Calculated properties

With transition-state theory on ωB97M(2)//PBE0-D3(BJ), we obtain for the gas-phase reaction AlCl2(OtBu) → AlCl2(OH) + Me2C=CH2 (remark: not checked against measurements) a log10(k∞/s⁻¹) at 200 °C of -12.3, a log10(k∞/s⁻¹) at 300 °C of -7.7 and a log10(k∞/s⁻¹) at 400 °C of -4.5. With transition-state theory on CCSD(T)//PBE0-D3(BJ), we obtain for the gas-phase reaction TeH(NEt2) → TeH(NHEt) + C2H4 (remark: not checked against measurements) a log10(k∞/s⁻¹) at 200 °C of -15.2, a log10(k∞/s⁻¹) at 300 °C of -10.2 and a log10(k∞/s⁻¹) at 400 °C of -6.6. With transition-state theory on ωB97M-V//PBE0-D3(BJ), we obtain for the gas-phase reaction In(NiPr2)3 → In(NHiPr)(NiPr2)2 + propene (remark: not checked against measurements) a log10(k∞/s⁻¹) at 200 °C of -14.3, a log10(k∞/s⁻¹) at 300 °C of -9.4 and a log10(k∞/s⁻¹) at 400 °C of -6.0. With transition-state theory on ωB97M(2)//PBE0-D3(BJ), we obtain for the gas-phase reaction As(OiPr)3 → AsH(OiPr)2 + Me2CO (remark: not checked against measurements) a log10(k∞/s⁻¹) at 200 °C of -10.3, a log10(k∞/s⁻¹) at 300 °C of -6.2 and a log10(k∞/s⁻¹) at 400 °C of -3.3. With transition-state theory on ωB97M(2)//PBE0-D3(BJ), we obtain for the gas-phase reaction TaF4(NiPr2) → TaHF4 + iPrN=CMe2 (remark: not checked against measurements; the saddle lies below the separated products) a log10(k∞/s⁻¹) at 200 °C of -6.2, a log10(k∞/s⁻¹) at 300 °C of -2.8 and a log10(k∞/s⁻¹) at 400 °C of -0.4. Calculations on the gas-phase reaction AsH2(hmds) → AsH + SiMe3(NHSiMe3) (hmds: bis(trimethylsilyl)amido) with transition-state theory on r²SCAN-D4//PBE0-D3(BJ) (remark: not checked against measurements; the products need a change of spin) yield a log10(k∞/s⁻¹) at 200 °C of -5.7, a log10(k∞/s⁻¹) at 300 °C of -2.4 and a log10(k∞/s⁻¹) at 400 °C of 0.0. With transition-state theory on r²SCAN-D4//PBE0-D3(BJ), we obtain for the gas-phase reaction BMe2(tBu) → BHMe2 + Me2C=CH2 (remark: not checked against measurements) a log10(k∞/s⁻¹) at 200 °C of -2.2, a log10(k∞/s⁻¹) at 300 °C of 0.2 and a log10(k∞/s⁻¹) at 400 °C of 2.0. Calculations on the gas-phase reaction SeH(vinyl) → Se + C2H4 with transition-state theory on r²SCAN-D4//PBE0-D3(BJ) (remark: not checked against measurements; the saddle lies below the separated products; the products need a change of spin) yield a log10(k∞/s⁻¹) at 200 °C of -4.9, a log10(k∞/s⁻¹) at 300 °C of -1.7 and a log10(k∞/s⁻¹) at 400 °C of 0.6.